We ran HSE06 on r²SCAN geometries on Pb-substituted In<sub>2</sub>O<sub>3</sub> (Ia-3, 6.25% of the In sublattice, dopant concentration 1.9×10²¹ cm⁻³) (periodically repeated neutral dopants, site with 6 O neighbors and point symmetry 2, r2SCAN lattice constants of the pristine host, no SOC) (remark: not checked against measurements; another form is close in energy, and other methods may prefer it; its carriers are neither clearly free nor bound) and found that its computed mean energy of the majority-spin Pb s level in the gap (above the valence band edge) is 2.58 eV, its computed bottom of the majority-spin Pb s level in the gap (above the valence band edge) is 2.50 eV, its computed top of the majority-spin Pb s level in the gap (above the valence band edge) is 2.76 eV, its filling of the majority-spin Pb s level in the gap is 100 % and its share on Pb of the majority-spin Pb s level in the gap is 35 %.